Calculated properties

[PBEsol] rutile NiF2 (space group P42/mnm) (remark: not the ground state): lattice parameter along the a axis = 4.618 Å, unit cell dimension c = 3.074 Å, volumetric mass density = 4.898 g cm⁻³, average nearest-neighbor distance = 1.986 Å; vs expt.: a = 4.651, c = 3.084 Å (tetragonal), density = 4.7 g/cm³ (298 K)
[PBEsol] rhombohedral Br3K2 (space group #167), under an applied pressure of 4 GPa: lattice parameter along the a axis = 8.331 Å, unit cell dimension c = 13.96 Å, volumetric mass density = 3.774 g cm⁻³, average nearest-neighbor distance = 3.034 Å, min. Br–1NN distance = 3.038 Å, maximum first-shell bond length around bromine = 3.059 Å
[PBEsol] Ti2PdNiSi4 (space group Pm): lattice parameter along the a axis = 5.114 Å, lattice parameter b = 3.693 Å, unit cell dimension c = 5.983 Å, volumetric mass density = 5.485 g cm⁻³, average nearest-neighbor distance = 2.396 Å, conventional unit-cell parameter β = 91.49 deg
[PBE] orthorhombic CdPb3Sn2Te6 (space group #38): lattice parameter along the a axis = 6.451 Å, lattice parameter b = 6.456 Å, unit cell dimension c = 19.27 Å, volumetric mass density = 7.189 g cm⁻³, average nearest-neighbor distance = 3.141 Å, min. Te–1NN distance = 3.027 Å
[PBEsol] monoclinic ordered Ge0.5Si0.5O2 (space group #5), under an applied pressure of 9 GPa: lattice parameter along the a axis = 4.381 Å, lattice parameter b = 8.605 Å, unit cell dimension c = 7.811 Å, volumetric mass density = 3.715 g cm⁻³, average nearest-neighbor distance = 1.638 Å, min. Si–1NN distance = 1.597 Å
[PBEsol] ZrGeSi2O8 (space group C2), -4.5% biaxial strain in the (100) plane: lattice parameter along the a axis = 7.401 Å, lattice parameter b = 7.063 Å, unit cell dimension c = 7.047 Å, volumetric mass density = 3.139 g cm⁻³, average nearest-neighbor distance = 1.674 Å, min. Zr–1NN distance = 1.940 Å
[PBE+D3(BJ)] hexagonal ordered Hg3P0.5Sb0.5 (space group #187): lattice parameter along the a axis = 6.122 Å, unit cell dimension c = 5.756 Å, volumetric mass density = 12.05 g cm⁻³, average nearest-neighbor distance = 3.041 Å
[PBEsol] trigonal As2Mn2Sr (space group #164), spin polarisation off: lattice parameter along the a axis = 3.816 Å, unit cell dimension c = 7.404 Å, volumetric mass density = 6.178 g cm⁻³, average nearest-neighbor distance = 2.407 Å
[PBEsol] PdNiSn2 (space group Pmc21), +3% uniaxial strain along [010]: lattice parameter along the a axis = 3.813 Å, lattice parameter b = 6.406 Å, unit cell dimension c = 5.857 Å, volumetric mass density = 9.344 g cm⁻³, average nearest-neighbor distance = 2.574 Å, min. Sn–1NN distance = 2.541 Å
[rev-vdW-DF2] trigonal S5SeSn2V (space group #156), under uniaxial strain of -0.8% in the [1-100] direction: lattice parameter along the a axis = 3.565 Å, unit cell dimension c = 17.59 Å, volumetric mass density = 4.502 g cm⁻³, average nearest-neighbor distance = 2.523 Å, min. Sn–1NN distance = 2.558 Å, maximum first-shell bond length around tin = 2.569 Å
[PBE] V2H (space group I41/amd): lattice parameter along the a axis = 5.881 Å, unit cell dimension c = 6.694 Å, volumetric mass density = 5.904 g cm⁻³, average nearest-neighbor distance = 1.800 Å, min. H–1NN distance = 1.800 Å, maximum first-shell bond length around hydrogen = 1.800 Å; vs expt.: a = 6.001, c = 6.619 Å (β1, tetragonal)
[PBE] monoclinic KLa2RbTe4 (space group #12): lattice parameter along the a axis = 17.00 Å, lattice parameter b = 4.738 Å, unit cell dimension c = 8.205 Å, volumetric mass density = 4.648 g cm⁻³, average nearest-neighbor distance = 3.349 Å, conventional unit-cell parameter β = 99.21 deg